First-principles data

compound  case  theory  remark  most negative thermodynamically stable charge state [e]
m-HfO2  F–Ca complex (F_O–Ca_Hf)  HSE06  shallow levels aren't counted  -1